Computed values

formula; symmetry; method; remark; result
Li4Mn3Sn(PO4)4; No. 6; r2SCAN+U; -; calculated bandgap 3.4 eV
InBr2; No. 52; r2SCAN+rVV10; -; "effective hole mass along the crystallographic c axis 0.71 m₀; mh* (∥ a) 2.1 m₀; hole effective mass along b 13 m₀"
SmTiGe; No. 129; DFT-r2SCAN; 4f levels left out; calculated bandgap 0.0 eV
La4SiPSe2; P2/m; r2SCAN+rVV10; -; "C44 57.1 GPa; C55 56.6 GPa; C66 43.2 GPa; C15 -20.7 GPa; C25 20.8 GPa; C35 0.3 GPa"
Ba2IrZnN; No. 123; r2SCAN+rVV10; -; "per-atom electron population of the occupied Ba(5p) states 6.0; occupied Ba 5p band centre relative to EF -13.72 eV; per-atom electron population of the occupied Ir(5d) states 7.7; occupied Ir 5d band centre relative to EF -2.86 eV; per-atom electron population of the occupied Zn(3d) states 10; occupied Zn 3d band centre relative to EF -7.61 eV"
LaYAg2; No. 123; DFT-r2SCAN; -; "reflectivity at 450 nm 49 %; reflectivity at 550 nm 45 %; reflectivity at 633 nm 54 %; reflectivity at 650 nm 55 %"
CaPdAs; No. 194; DFT-r2SCAN; -; "per-atom electron population of the occupied Pd(4d) states 9.4; occupied Pd 4d band centre relative to EF -2.96 eV; per-atom electron population of the occupied As(4s) states 1.7; occupied As 4s band centre relative to EF -10.98 eV; per-atom electron population of the occupied As(4p) states 4.2; occupied As 4p band centre relative to EF -2.69 eV"
β-VO(SO4); -; r2SCAN+U shifted to the HSE06 gap; -; "photon energy at which the direct absorption coefficient reaches 1 μm⁻¹ 4.92 eV; calculated offset of the absorption onset above the band gap 1.54 eV; photon energy at which the direct absorption coefficient reaches 10 μm⁻¹ 5.13 eV; direct absorption coefficient at 589 nm 0.00 per μm; maximum theoretical PV efficiency for a 0.5-micrometer-thick absorber (direct absorption only) 0.4 %"
Tl2CaCoF6; No. 166; r2SCAN+U; -; "energy above hull (E_hull) 11 meV/atom; ρ_calc 6.57 g/cc; formation energy E_f calculated with spin–orbit coupling (SOC) -2.711 eV atom⁻¹"
Sc3MoB7; Cmcm; DFT-r2SCAN; -; E_f -0.8 eV atom⁻¹
La2Pt3Ge4Si; No. 115; DFT-r2SCAN; -; "spectral width of the hyperbolic regime 0.00 eV; absorptive part ε2 of the interband dielectric function averaged from 800 to 2500 nm 37"
LaSc2Ag2; P4/mbm; DFT-r2SCAN; -; "ρλ along the worst axis 27.2 ×10⁻¹⁶ Ω m²; spin polarization P of the electric current 0.0 %"
NbV2MoTe8; Pmm2; r2SCAN+rVV10; -; "magnetisation μ0M 0.046 T; DOS spin polarization at EF 42 %"
TaFeAs; No. 216; DFT-r2SCAN; -; "average QTAIM atomic volume of Ta 14.3 Å^3; average QTAIM atomic volume of Fe 12.5 Å^3; average QTAIM atomic volume of As 18.5 Å^3"
Sr4YMg5; No. 123; DFT-r2SCAN; -; E_f 0.0 eV atom⁻¹
La5S7; No. 12; r2SCAN+rVV10; -; V/N 27 Å3/atom
LaNi5As2; No. 71; DFT-r2SCAN; -; magnetic moment per atom 0.2 μ_B/atom
C12H11Cl2N3Zn; No. 2; r2SCAN+rVV10; -; "per-atom electron population of the occupied H(1s) states 0.6; occupied H 1s band center relative to the valence band maximum -6.73 eV; per-atom electron population of the occupied Cl(3p) states 5.7; occupied Cl 3p band center relative to the valence band maximum -2.54 eV"
Sc2Ru4Al3; No. 164; DFT-r2SCAN; -; density of states at the Fermi energy 0.44 per eV per atom
Sr3HgIn; No. 63; DFT-r2SCAN; -; "bare intraband plasma frequency ħω_p 2.77 eV; lowest principal unscreened plasma frequency 2.70 eV; lowest volume plasmon energy Ep 9.12 eV; LSPR quality factor −ε′/ε″ (λ = 633 nm) 0.98; total solar absorptance of an opaque surface 35 %; T_vis of a 10 nm film 47 %"
Zr4CBi2N; No. 164; DFT-r2SCAN; -; "interband contribution to ε2 at 0.5 eV 47; interband contribution to ε2 at 0.75 eV 28; interband contribution to ε2 at 1 eV 35; interband contribution to ε2 at 1.25 eV 32; interband contribution to ε2 at 1.5 eV 23; interband contribution to ε2 at 2 eV 16"
La2FeGa2Ge4; No. 139; DFT-r2SCAN; -; "C11 131 GPa; C12 48.5 GPa; C13 50.0 GPa; C33 130 GPa; C44 36.6 GPa; C66 37.8 GPa"
RhSnSbO6; P42nm; DFT-r2SCAN; -; "per-atom electron population of the occupied Rh(4d) states 7.2; occupied Rh 4d band center relative to the valence band maximum -2.21 eV; per-atom electron population of the occupied Sn(5s) states 0.6; occupied Sn 5s band center relative to the valence band maximum -8.04 eV; per-atom electron population of the occupied Sn(5p) states 0.9; occupied Sn 5p band center relative to the valence band maximum -5.68 eV"
K2In3GaBr6; No. 12; r2SCAN+rVV10; -; average electron effective mass 0.44 m₀